{"compound": "Sn3S2Se4", "space_group": "No. 12", "method": "MACE-MPA-0+D3(BJ) (machine-learned potential)", "V/N [Å³ per atom]": 24.4}